Calculated properties

r2SCAN predicts that Al3P2As in P63mc has a formation enthalpy of -0.70 eV atom⁻¹.
r2SCAN gives Sb<sub>4</sub>AlNAs<sub>4</sub> in I-4, #82 a formation enthalpy of 0.20 eV atom⁻¹.
PBEsol gives MgCdZnSe<sub>2</sub>S in P1, #1 a formation enthalpy of -0.86 eV atom⁻¹.
PBEsol predicts that ScTaP<sub>2</sub> in R-3m, #166 has a formation enthalpy of -1.12 eV atom⁻¹.
r2SCAN+SOC gives SrAg<sub>2</sub>SnGe in Imm2, #44 (remark: doubtful: it includes the strain energy of another functional's geometry) a formation enthalpy of -0.34 eV atom⁻¹.
r2SCAN gives WMo<sub>3</sub>S<sub>8</sub> in P-6m2, #187 (remark: doubtful: it includes the strain energy of another functional's geometry) a formation enthalpy of -0.98 eV atom⁻¹.
PBEsol predicts that RhCu in P4/nmm, #129 has a formation enthalpy of 0.05 eV atom⁻¹.
rSCAN predicts that Ba<sub>2</sub>Zn<sub>3</sub>Sn in Pmm2, #25 (remark: doubtful: it includes the strain energy of another functional's geometry) has a formation enthalpy of -0.36 eV atom⁻¹.
PBEsol predicts that Mn<sub>2</sub>FeIn in F-43m, #216 (remark: not the ground state) has a formation enthalpy of 0.34 eV atom⁻¹.
r2SCAN predicts that Na2TlPSe4 in I-42m has a formation enthalpy of -0.73 eV atom⁻¹.
PET-OMat-S (machine-learned potential) gives KSrI<sub>3</sub> in Cmcm, #63 a formation enthalpy of -1.75 eV atom⁻¹.
MACE-MPA-0 (machine-learned potential) gives Pd3Sn4 in C2/m a formation enthalpy of -0.47 eV atom⁻¹.
r2SCAN predicts that Hg<sub>2</sub>GeSiAs<sub>4</sub> in I-4, #82 has a formation enthalpy of -0.03 eV atom⁻¹.
vdW-DF-C09 gives Pb<sub>5</sub>ZnSe<sub>2</sub>Te<sub>4</sub> in P3m1, #156 a formation enthalpy of -0.18 eV atom⁻¹.
PBEsol predicts that Mg<sub>3</sub>Sc<sub>2</sub>Au<sub>2</sub>Zn in P-4m2, #115 has a formation enthalpy of -0.50 eV atom⁻¹.
optB88-vdW gives BaAu3Ga in I4mm (remark: doubtful: it includes the strain energy of another functional's geometry) a formation enthalpy of -0.61 eV atom⁻¹.
MACE-MPA-0 (machine-learned potential) gives HfNb<sub>4</sub> in C2/m, #12 a formation enthalpy of 0.03 eV atom⁻¹.
r2SCAN predicts that Al<sub>8</sub>Ge in I4/mmm, #139 has a formation enthalpy of 0.07 eV atom⁻¹.
r2SCAN predicts that MnTaGaC in P-3m1, #164 has a formation enthalpy of -0.38 eV atom⁻¹.
HSE06 predicts that LaFeIrSi<sub>2</sub> in I-4m2, #119 has a formation enthalpy of -0.71 eV atom⁻¹.
PBEsol gives InGaAlSb<sub>3</sub> in Cm, #8 a formation enthalpy of -0.09 eV atom⁻¹.
r2SCAN predicts that Ge<sub>2</sub>S<sub>3</sub>Se in P-3m1, #164 (remark: doubtful: it includes the strain energy of another functional's geometry) has a formation enthalpy of -0.24 eV atom⁻¹.
PBEsol predicts that TaPt<sub>2</sub> in Cmcm, #63 has a formation enthalpy of -0.76 eV atom⁻¹.
PBEsol gives Mg<sub>2</sub>ZnO<sub>3</sub> in P-6m2, #187 a formation enthalpy of -2.32 eV atom⁻¹.